First-principles data

zinc-blende GaAs [F-43m], C on As's site next to a vacancy of As, charge -1, spin 1/2, about C1 symmetry, nucleus: Ga with 3 As at 2.48 to 2.49 Å, with the most spin / DFT-HSE06 (remark: this charge is never the stable one) / spin density integrated over the atom's Voronoi cell: 0.398 electrons / s contribution to the site's PAW-sphere spin magnetisation: 0.128 electrons / p-orbital spin population in the atom's PAW sphere: 0.171 electrons / atomic d spin population ρd (PAW sphere): -0.001 electrons
single manganese adatom on platinum (111) subjected to 3% in-plane biaxial compression / DFT-PBEsol (remark: the same calculation in r2SCAN+rVV10 missed its lab check on metal adatoms) / ΔE_ads from the free atom (negative = exothermic): -4.277 eV
Si, pair made of tellurium at a substitutional site and sulfur at a substitutional site, total spin moment of 1 μB in the +1 charge state and 0 μB in the 0 charge state / DD-r²SCAN (remark: depends on the cell's size; such values missed their lab check) / vertical optical emission energy, conduction band to defect, charge +1 before capture: 0.12 eV / vertical photoionisation energy for electron release from charge state 0: 0.14 eV / vertical photoluminescence energy for hole capture at charge 0: 1.01 eV / optical ionization energy (vertical) for hole detrapping from charge +1: 1.03 eV
hydroxylated α-cristobalite SiO2(101) (single silanols, 4.9 OH/nm²), reaction O-SiH(NMe2)2* + NH3 → O-Si(NH2)(NMe2)2* + H2 (co-reactant's ligand exchange; following O-H* + SiH(NMe2)3 → O-SiH(NMe2)2* + HNMe2; the grafted Si is bonded to one O of the surface), calculated in a cell of 1.63 square nanometers / transition-state theory on HSE06-D3(BJ)//r²SCAN+rVV10 with a ωB97M-V cluster correction (remark: r2SCAN+rVV10 missed its lab check on barriers; a higher saddle may lie on the way) / log10 of the first-order rate constant in s⁻¹ for barrier crossing from the adsorbed state at 300 °C: -4.3 / log10 of the first-order rate constant in s⁻¹ for barrier crossing from the adsorbed state at 400 °C: -2.1
hydroxyl-terminated hexagonal La2O3(0001) with a surface OH density of 10.0 nm⁻², surface O atom (bonded to H and 2 La, and to Zr of the adsorbate; 0.2 Å above the adsorbate-free surface's top heavy atom) beside the adsorbed product of the step O-Zr(NEtMe)3* + H2O → O-Zr(NEtMe)2(OH)* + HNEtMe (earlier: Zr(NEtMe)4 binds at O-H and loses NEtMe as HNEtMe), coverage 0.83 × 10¹⁴ cm⁻² / r²SCAN on r²SCAN+rVV10 geometries (remark: one of several forms of this termination; the surface is metastable, as it has a lower form; the product may have lower forms; a little less sure, as it converged slowly) / Bader charge of O with the core hole (hole charge included): -0.86 e
Ga-Zn-O in the amorphous phase (Ga:Zn at. ratio 1:2), O atom (neighbours Zn at 1.89 Å (which has 4 O), Zn at 1.98 Å (4 O), Zn at 2.04 Å (3 O), Zn at 2.14 Å (4 O); 2.98 Å from the defect) at interstitial H (charge -1; as H on metal; nearest metals Zn at 1.6 Å, Zn at 1.8 Å, Ga at 3.2 Å, Ga at 3.4 Å and Zn at 3.5 Å) / LAK ΔSCF on r²SCAN geometries (remark: not checked against measurements; a learned potential made the glass; usually not the lowest form at this charge; includes a lasting rearrangement of the glass; without the cell's charged background, about 0.2 eV higher per unit of positive charge) / oxygen 1s core-level binding energy minus its mean value in the film without defects: -0.34 eV
reaction SiF* → F* + Si* on Si-terminated tetragonal WSi2(112) precovered with 4.8 Cl per nm², 1.24 nm² of surface per periodic cell / RPBE//rev-vdW-DF2 (remark: not checked against measurements; the surface itself rearranges; the layer rearranges into a higher form than its reference, and a lower one may exist) / reaction energy at infinite separation of the adsorbed species: 0.42 eV
CCHCHC on Ir(111) with 3.9 preadsorbed N atoms per nm², 1.03 nm² of surface per periodic cell / r²SCAN+rVV10//rev-vdW-DF2 (remark: the same calculation in rev-vdW-DF2 missed its lab check on clean surfaces) / formation energy referenced to gas-phase CH4 and H2: 5.05 eV / adsorption energy relative to that on the clean surface (positive = destabilized): 0.97 eV
gas-phase protolysis Hf(N(CH3)2)3Cp + CH3OH → Hf(N(CH3)2)2(CH3O)Cp + HN(CH3)2 / ωB97M-V//ωB97X-D3(BJ) (remark: this method missed its lab check on activation energies; a lower saddle may exist) / activation enthalpy ΔH‡ at 298 K for the singlet pathway from isolated reactants: -25.8 kJ mol⁻¹
interstitially incorporated Au in amorphous Ru80P20, relaxed from the largest voids, site-averaged / PBEsol on r²SCAN geometries (remark: not checked against measurements; a learned potential made the glass; other atoms move most in some hops) / solution energy at the saddle point of the lowest-barrier hop, relative to bulk Au: 3.35 eV
diamond (C), manganese at a substitutional site, total spin moment of 1 μB in the 0 charge state and 0 μB in the -1 charge state / DD-r²SCAN (remark: such values missed their lab check) / emission bandwidth at 0 K for electron capture by a center of charge 0: 0.13 eV / emission FWHM at 0 K for hole capture in charge state -1: 0.13 eV
Au, phosphorus at a substitutional site / DFT-PBEsol (remark: this method missed its lab check) / lowest eigenvalue of the elastic dipole tensor (positive for lattice expansion): 0.0 eV / middle principal value of the elastic dipole tensor Pij (positive = expands the crystal): 0.0 eV / P1 (elastic dipole principal values ordered P1 ≥ P2 ≥ P3, positive for dilatation of the crystal): 0.4 eV
hydroxylated bixbyite In2O3(111), OH_br density = 3.4 nm⁻² (br = bridging), reaction OH* + MeOH → OMe* + H2O (surface group's replacement), cell cross-section 1.78 nm² parallel to the surface / transition-state theory on HSE06-D3(BJ)//r²SCAN+rVV10 (remark: not checked against measurements; the barrier may be largely the molecule's release from another site; the products lie above the transition state) / log₁₀ of the first-order rate constant for reaction from the adsorbed state, in s⁻¹, at 100 °C: 6.3 / log₁₀ of the first-order rate constant for reaction from the adsorbed state, in s⁻¹, at 200 °C: 7.6 / log₁₀ of the first-order rate constant for reaction from the adsorbed state, in s⁻¹, at 300 °C: 8.5 / log₁₀ of the first-order rate constant for reaction from the adsorbed state, in s⁻¹, at 400 °C: 9.2
GaF3(01-12) (5-fold-coordinated site), reaction Ga(OiPr)2* + F* + iPrOH(g) → Ga(OiPr)3* + HF(g) at a top Ga atom (originally bonded to 5 F), simulation cell with a 2.01 nm² cross-section parallel to the surface / ωB97M-V//r²SCAN+rVV10 (remark: not checked against measurements; a state is an ion pair, not a neutral adsorbed molecule; a state may be metastable) / ΔE_uptake of the ligand: 0.35 eV
clean InSb(110) surface, neutral Zn atom on In's site, cell cross-section 1.80 nm² parallel to the surface / r²SCAN+rVV10 (remark: this method missed its lab check) / surface segregation energy from the 6th atomic layer, negative if favorable: 0.06 eV / subsurface segregation energy from layer 6 to layer 2, negative if favored: 0.11 eV / total-energy difference E_3rd layer − E_6th layer: 0.01 eV / E_seg(6→4), negative = favourable: -0.01 eV
ZnInGaO4 [R3m], iron substitutional on gallium, RTA at 300 K, ordered configuration, 1×10²⁰ cm⁻³ defects in the +1 charge state with 4 unpaired electrons each, without scattering by free carriers / PBEsol (partly with r²SCAN force constants) + T-matrix and Boltzmann transport (remark: the same calculation in r2SCAN missed its lab check on dopants that give free carriers; the defect's scattering is probably a little low; leaves out scattering by the defect's spin or reorientation; the change in the bonds probably reaches beyond the atoms calculated; the real, disordered material conducts heat much less well) / phonon mean free path (MFP) at which cumulative κ reaches 50% of the total: 170 nm
α-Al2O3 [R-3c], F on O's site next to Zn on Al's site, charge -2, atom: F with 3 Al at 1.77 to 2.29 Å, 3 O at 2.16 to 2.29 Å and 1 Zn at 2.17 Å, part of the defect / DFT-r2SCAN / QTAIM atomic charge of F in the ground state: -0.94 e
m-HfO2, pair made of an interstitial fluorine atom and a niobium substitutional on hafnium, charge -2, spin 1, about C1 symmetry, nucleus: Nb with 7 O at 2.07 to 2.33 Å, part of the defect and with the most spin / DD-PBE0 on HSE06 geometries / spin density integrated over the atom's Voronoi cell: 1.470 electrons
Br-covered (15.3 per nm²) rearranged C54-TiSi2(001), starting from the bare surface, simulation cell with a 1.57 nm² cross-section parallel to the surface / r²SCAN+rVV10 (remark: a lower structure may exist; a rebuilt layer, which a real surface needn't reach; from a provisional projection; r2SCAN+rVV10's magnetism here may be an artefact) / mean Br-Si ICOHP for added Br bonded to 1 Si: -6.42 eV / avg. Br-Si bond order from ICOBI, added Br on 1 Si: 0.93
elementary step SiH3N(C(CH3)(NCH3))(CH3)* → H* + SiH2N(C(CH3)(NCH3))(CH3)* on Ni/Si-terminated NiSi(010), axis setting b < a < c / rev-vdW-DF2 (remark: this method missed its lab check; it probably has a faster way to split) / forward activation barrier from the adsorbed reactant: 0.06 eV / transition-state energy relative to the gas-phase reactant: -2.05 eV
reaction Hf(CH3NCH2)(N(CH3)2)2(Cp)* → Hf(N(CH3)2)2(Cp)* + CH3NCH2* on Hf/N-terminated HfN(100) / rev-vdW-DF2 (remark: this method missed its lab check; only an estimate, as no saddle converged) / forward activation barrier from the adsorbed reactant: 0.94 eV
SiH3Cl* → SiH3* + Cl* on F-precovered, Si-terminated tetragonal MoSi2(112) (16.9 F/nm²), 1.24 nm² of surface per periodic cell / optB88-vdW//rev-vdW-DF2 (remark: the same calculation in rev-vdW-DF2 missed its lab check on clean surfaces' barriers; the layer has a lower arrangement that the search missed; the surface itself rearranges; may include a further rebuilding of the surface) / transition-state energy relative to the gas-phase reactant: 2.43 eV / change in transition-state energy from the clean surface, with both energies relative to the gas: 2.42 eV
a Ga vacancy near the interface of pseudomorphic Al0.25Ga0.75N on GaN(0001), 3.6 Å into the GaN from interface 1, the Ga face, (0001), of GaN against Al0.25Ga0.75N, at a site bonded to 4 N / DFT-r2SCAN (remark: one site in one model; the same calculation in HSE06 missed its lab check) / 0/-1 CTL relative to the GaN VBM: 0.95 eV / -1/-2 CTL relative to the GaN VBM: 1.34 eV / -2/-3 CTL relative to the GaN VBM: 1.74 eV
Ti2AlC [P63/mmc], niobium diffusing by the vacancy mechanism, occupying the Al lattice site, associated with a missing Al atom / DFT-r2SCAN (remark: not checked against measurements; an upper bound; activation energies built on it missed their lab check) / migration barrier within the (001) plane: 0.72 eV / highest transition-state energy among the impurity hops, referenced to the ground-state impurity–vacancy complex: 0.65 eV